* Sr5Mo2N7 (P-1), (001) surface, ending in Mo over N: DFT-r2SCAN computed electronic band gap of the surface 0.00 eV
* Ba2CrO5 (C2/m), (001) surface, ending in O over CrO: DFT-r2SCAN computed electronic band gap of the surface 1.33 eV
* orthorhombic vanadyl arsenate (VO(AsO4)) (Pnma, orthorhombic), (1 0 1) surface plane, O termination above V: DFT-r2SCAN computed electronic band gap of the surface 1.42 eV
* (0001) trigonal RuTiBaO6 surface (P312, trigonal), half a layer of Ba termination above 3 O: DFT-r2SCAN computed electronic band gap of the surface 0.42 eV
* (1 3 0) orthorhombic BiMgSr2Sb surface (Cmc21, orthorhombic), Sr termination above Mg: r²SCAN+rVV10 computed electronic band gap of the surface 1.14 eV
* (11-20) rhombohedral Mn2Bi3Sb3O14 surface (R-3m, rhombohedral), half a layer of Bi2Sb2 termination above 2 O: r²SCAN+U computed electronic band gap of the surface 1.12 eV
* (1 1 0) orthorhombic SnFeAg2Se4 surface (Pmn21, orthorhombic), Sn termination above Se: r²SCAN+rVV10 computed electronic band gap of the surface 0.12 eV
* (11-20) hexagonal SnCuLa3S7 surface (P63, hexagonal), La termination above La and 2 S: DFT-r2SCAN computed electronic band gap of the surface 1.23 eV
* (1 1 0) tetragonal GaZn2PN4 surface (I-4, tetragonal), half a layer of ZnGa termination above N: DFT-r2SCAN computed electronic band gap of the surface 1.38 eV
* orthorhombic vanadium pentafluoride (VF5) (Pnma, orthorhombic), (0 0 1) surface plane, half a layer of F termination above F: r²SCAN+rVV10 computed electronic band gap of the surface 3.27 eV
* (1 1 0) spinel manganese ferrite surface (Fd-3m, cubic), half a layer of Fe termination above O: r²SCAN+U computed electronic band gap of the surface 0.69 eV
* orthorhombic tin monosulfide (SnS) (Cmc21, orthorhombic), (1 5 0) surface plane, S termination above Sn and S: r²SCAN+rVV10 computed electronic band gap of the surface 1.09 eV
* (1 0 0) orthorhombic Ca5Sb2As2 surface (Cmce, orthorhombic), As termination above 2 Ca: r²SCAN+rVV10 computed electronic band gap of the surface 0.44 eV
* Pb2ZrTiO6 (Cm), (010) surface, ending in half a plane of O over Pb2ZrTiO2: DFT-r2SCAN computed electronic band gap of the surface 2.80 eV
* (0 0 1) monoclinic Mg2CuO3 surface (C2/m, monoclinic), Mg termination above O: DFT-r2SCAN computed electronic band gap of the surface 1.03 eV
* (1 1 0) monoclinic BiLuO4 surface (C2/c, monoclinic), O termination above Bi: DFT-r2SCAN computed electronic band gap of the surface 0.00 eV
* (0 0 1) monoclinic Cr2GaKO8 surface (C2/m, monoclinic), half a layer of K termination above O: DFT-r2SCAN computed electronic band gap of the surface 2.49 eV
* (0001) trigonal CaSiTeO6 surface (P312, trigonal), half a layer of Ca termination above 3 O: DFT-r2SCAN computed electronic band gap of the surface 4.01 eV
* (10-10) hexagonal GaCoLa3S7 surface (P63, hexagonal), half a layer of Co termination above S, S, LaS, LaS, GaS, La, S, S, S, S, La, GaS, LaS, LaS, S, S and 2 Co: DFT-r2SCAN computed electronic band gap of the surface 0.74 eV
* (1 3 1) orthorhombic Ag2ZrSe2O6F2 surface (Cmce, orthorhombic), F termination above SeO2: DFT-r2SCAN computed electronic band gap of the surface 2.54 eV
* (0 1 -1) triclinic AuPS4 surface (P-1, triclinic), S termination above S and S: r²SCAN+rVV10 computed electronic band gap of the surface 1.15 eV
* (2 1 1) cubic perovskite rubidium manganese trichloride surface, half a layer of Cl termination above RbMnCl: r²SCAN+U computed electronic band gap of the surface 4.25 eV
* orthorhombic osmium tetrabromide (OsBr4) (Pbca, orthorhombic), (0 1 1) surface plane, Br (out of OsBr3) termination above Br (out of OsBr3), OsBr2 (out of OsBr3), Br, OsBr2 (out of OsBr3) and Br: r²SCAN+rVV10 computed electronic band gap of the surface 0.18 eV
* (0 1 0) orthorhombic Y2P4O13 surface (C2221, orthorhombic), 2 O termination above P2O2: DFT-r2SCAN computed electronic band gap of the surface 5.25 eV
* LiSrP (P63/mmc), (0001) surface, ending in half a plane of Sr over LiP: DFT-r2SCAN (remark: The ionisation energy lies outside the usual range, so it may be wrong) computed electronic band gap of the surface 0.48 eV
* (0 1 1) monoclinic TiUBaO6 surface (P21/c, monoclinic), Ba termination above O, O and TiO: DFT-r2SCAN computed electronic band gap of the surface 2.31 eV
* (1 1 2) tetragonal BiCaS2F surface (P4/nmm, tetragonal), S (out of CaS) termination above Bi, half a layer of F, S, Ca (out of CaS) and CaS: r²SCAN+rVV10 computed electronic band gap of the surface 0.91 eV
* (1 0 1) tetragonal palladium sulfide surface, Pd termination above 2 S: DFT-r2SCAN computed electronic band gap of the surface 0.17 eV
* (0 1 0) triclinic C11H10Cl2CuIN2S2 surface (P-1, triclinic), H termination above S, C and CHS: r²SCAN+rVV10 computed electronic band gap of the surface 1.67 eV
* Li5La5Si4N12 (P-4b2), (100) surface, ending in Si over LiN: DFT-r2SCAN computed electronic band gap of the surface 2.48 eV
* (10-14) rhombohedral ordered BaTe0.5Se0.5 surface (R-3m, rhombohedral), Ba2TeSe termination above Ba2TeSe: r²SCAN+rVV10 computed electronic band gap of the surface 1.96 eV
* CsUVO6 (P21/c), (001) surface, ending in O over V: DFT-r2SCAN computed electronic band gap of the surface 2.30 eV